Q: What does r2SCAN meta-GGA give for monoclinic Hf7 Nb1 Rh2 Zn2 (#8) (close pair)?
A: The minimum Nb–Nb separation is 2.887 Å.

Q: What does r2SCAN meta-GGA give for monoclinic Al8 Nb1 (#12) (close pair)?
A: The minimum Nb–Nb separation is 3.310 Å.